Within RPBE//rev-vdW-DF2, the fragmentation of surface-bound Ru(cyclo[C(CH₂CH₂)CHCHCHCHCH])(chd) into Ru(chd) and cyclo[C(CH₂CH₂)CHCHCHCHCH] adsorbates on ruthenium (101̄5) (chd: 1,3-cyclohexadiene) (remark: this method puts whole depositions too far uphill; a bond is so stretched that an adsorbate may be little more than its pieces) is found to have a ΔE_r (each adsorbed species calculated separately) of -1.38 eV.